Computed values

| Crystal | Space group | Method | Shear modulus [GPa] | Young's modulus [GPa] |
|---|---|---|---|---|
| hexagonal YCuPb | P6₃mc | DFT-r2SCAN | 51 | 125 |
| orthorhombic NaHSe | Ama2 | DFT-r2SCAN | 5.6 | 15 |
| rhombohedral Rb₂Sr(TeO₃)₂ | R3̄m | r²SCAN+rVV10 | 15 | 40 |
| tetragonal Cu₃ZnSb₂ | P4̄m2 | DFT-r2SCAN | 30 | 80 |
| trigonal TiNbSe₂ | P3̄m1 | DFT-r2SCAN | 84 | 210 |
| tetragonal PaBr₄ | I4₁/amd | DFT-r2SCAN | 17.3 | 44 |
| orthorhombic SrCuN | Cmcm | DFT-r2SCAN | 27 | 70 |
| TmIr2 | Fd-3m | DFT-PBE | 92.6 | 242 |
| orthorhombic IrGe | Pnma | DFT-r2SCAN | 68 | 182 |
| trigonal Cu₂HfZrSe₄ | P3m1 | DFT-r2SCAN | 23.8 | 65.4 |
| V₅SiB₂ T2 phase | - | DFT-r2SCAN | 186 | 442 |
| orthorhombic Tl₃ThF₇ | Cmcm | r²SCAN+rVV10 | 19 | 51 |
| Li4OsO5 | I4/m | DFT-r2SCAN | 71.5 | 170 |
| Pt3Al | Pm-3m | DFT-PBE | 91.6 | 242 |
| orthorhombic LaIrZn₂ | Cmcm | DFT-r2SCAN | 19 | 53 |
| orthorhombic CaAuSn | Imm2 | DFT-r2SCAN | 33.9 | 86 |
| rhombohedral Y₂Ni₁₇ | R3̄m | DFT-PBE | 77 | 200 |
| rhombohedral Lu₃Zn₂P₃S₂ | R3m | r²SCAN+rVV10 | 48 | 123 |
| rock-salt GdO | - | DFT-PBE | 81.4 | 202 |
| LiGd5Tl2N2 | P4/mmm | DFT-r2SCAN | 55 | 134 |
| ilmenite-type MgGeO₃ | - | DFT-r2SCAN | 108 | 271 |
| hexagonal BaAuSi | P6₃/mmc | DFT-r2SCAN | 26 | 68 |
| orthorhombic CuInSnS₄ | Imma | DFT-r2SCAN | 35 | 92 |
| Chevrel-phase GdMo₆S₈ | - | DFT-r2SCAN | 48 | 122 |